{"compound": "YScO3", "space_group": "Imma", "method": "r2SCAN+D3(BJ)-ATM", "remark": "without LO-TO splitting", "highest Γ-point phonon frequency [cm-1]": 711}
{"compound": "tetragonal AuCu2SbS4", "space_group": "I-42m, No. 121", "system": "uniaxially strained by +2% along [001], zero transverse strain", "method": "PBEsol", "remark": "without LO-TO splitting", "highest Γ-point phonon frequency [cm-1]": 291}
{"compound": "orthorhombic Ge7C", "space_group": "Amm2, No. 38", "method": "r²SCAN", "remark": "without LO-TO splitting", "highest Γ-point phonon frequency [cm-1]": 534}
{"compound": "Ba3La", "space_group": "Cmmm", "method": "HSE06", "remark": "without LO-TO splitting", "highest Γ-point phonon frequency [cm-1]": 75}
{"compound": "trigonal Sc3Zn2Ga", "space_group": "P-3m1, No. 164", "method": "HSE06", "remark": "without LO-TO splitting", "highest Γ-point phonon frequency [cm-1]": 235}
{"compound": "AgTeF6", "space_group": "Fm-3m", "system": "+2.4% biaxial strain in the (111) plane", "method": "PET-MAD-S 1.6 (machine-learned potential)", "remark": "without LO-TO splitting", "highest Γ-point phonon frequency [cm-1]": 452}
{"compound": "monoclinic SbNO", "space_group": "Cc, No. 9", "method": "PET-MAD-S 1.6 (machine-learned potential)", "remark": "without LO-TO splitting", "highest Γ-point phonon frequency [cm-1]": 894}
{"compound": "orthorhombic BaSrCaAs2", "space_group": "Cmc2_1, No. 36", "method": "r²SCAN", "remark": "without LO-TO splitting", "highest Γ-point phonon frequency [cm-1]": 241}